Within r²SCAN, Sc3Ag4Ge4 (space group No. 71) is found to have a reflectance at 450 nm of 53 %, a reflectance at 550 nm of 52 %, a reflectance at 633 nm of 53 % and a reflectance at 650 nm of 52 %.